Calculated properties

Crystal	Space group	Functional	Result
Pt3Cd	Pm-3m	r²SCAN-L	atomic volume 16.5 Å³/atom
orthorhombic Hf2 N3 Nb2	Imm2, #44	DFT-r2SCAN	ρ_calc 11.04 g/cm^3; average nearest-neighbor distance 2.173 Å; unit cell dimension a 4.447 Å; b lattice parameter 4.470 Å; c 8.854 Å; average Nb-site bond length (first coordination sphere) 2.225 Å